HSE predicts that Cd₃MgO₄ (Pmmm, #47) ((001)-plane biaxial strain: +3%, cell clamped out of plane) has a calculated direct band gap of 1.197 eV and a mean biaxial stress (tension positive) of 8.726 GPa.
HSE predicts that KBa2O6I (R-3) (+0.8% uniaxial strain along [11-20]) (remark: doubtful: the cells may differ in a second way, such as a distortion that only some of them made, so their differences needn't come from the stated change) has a calculated direct band gap of 5.160 eV, a ΔE vs. the undeformed cell of -0.202 meV/atom and a uniaxial stress σ (positive in tension) of 0.305 GPa.
optB88-vdW predicts that Ti₂ZrBa₃O₉ (Pmm2, #25) (at 3 GPa) has a calculated direct band gap of 2.529 eV.
HSE gives InPbAsSe (R3m, #160) a calculated direct band gap of 1.301 eV.
rVV10 predicts that C4H6O2Se2 (P-1) (on the lattice of C4H6O2S2) has a calculated direct band gap of 1.499 eV.
GGA-PBEsol gives Pt₂InYO₇ (Imma, #74) a calculated direct band gap of 1.954 eV.
r²SCAN predicts that CO2 (C2/c) (at 6 GPa) has a calculated direct band gap of 7.701 eV.
evGW@r2SCAN predicts that AgC₆F₅ (Cmcm, #63) has a calculated direct band gap of 6.135 eV.